Compound  Space group  Case  Functional  Remark  Result
alpha-quartz SiO2  P3221  Mg on Si's site next to Mg on Si's site, in its lowest form at each charge  hybrid DFT (HSE06)  it may have changed its form; not checked against measurements  formation energy at -2% (001) biaxial strain relative to the unstrained crystal, charge state -2, Fermi level at the valence band maximum 33 meV; change in defect formation energy at -1% strain under uniaxial stress along [100] for charge state -2, most favorable orientation, Fermi level at the VBM -45 meV
alpha-beryllia  -  vacancy–F complex (V(O)–F(O)), charge-state-specific ground-state geometry  hybrid DFT (HSE06)  a charge isn't stable at this strain; not checked against measurements  formation enthalpy change of the defect in charge state 0 with -2% equibiaxial strain in the (001) plane 94 meV
m-zirconium oxide  -  Ta–La complex (Ta(Zr)–La(Zr)), charge-state-specific ground-state geometry  hybrid DFT (HSE06)  the supercell may bias an open shell's anisotropy; it may have changed its form; not checked against measurements  formation energy at -2% (001) biaxial strain relative to the unstrained crystal, charge state -1, Fermi level at the valence band maximum 425 meV